Simulation summary

With r²SCAN+rVV10, we obtain for the (112) surface of Cu2ZnSnS4 [I-42m] (remark: may be polar) a surface energy per unit area of 0.66 J/m2.

Calculations on a triclinic Cd15Be8TaO24(101) slab [P1] with r2SCAN yield a surface energy per unit area of 0.69 J/m2.